DFT results

gaseous HfCl2(OtBu), name: (tert-butoxo)dichlorohafnium by ωB97X-D3(BJ) → Hf–Cl distance (center to ligand) 2.354 Å, Hf–O interatomic distance 1.883 Å, Cl–Hf–Cl angle 124 degrees, Cl-Hf-O bond angle 118 degrees
gaseous HfCl3(NH3)⁺, singlet, cation of: amminetrichlorohafnium by ωB97X-D3(BJ) → Hf–Cl distance (center to ligand) 2.284 Å, Hf–N interatomic distance 2.259 Å, Cl–Hf–Cl angle 116 degrees, Cl-Hf-N bond angle 102 degrees